Compound, System, Method, Remark, ¹⁷O quadrupolar coupling constant C_Q [MHz]
low-density amorphous structure of InGaZnO4 at 4.75 grams per cubic centimetre, "O atom (bonded to 1 Ga and 2 Zn at 1.84 to 2.00 Å), no defects, quench #8", r²SCAN with semicore states, such values missed their lab check; a learned potential made the glass, 4.77